AM05 run on Mg3Pd4Al2 in P-3m1, neutral Mg-on-Al antisite, 36-atom cell, from the pure elements (remark: doubtful: it includes the strain energy of another functional's geometry) finished: formation energy = 0.45 eV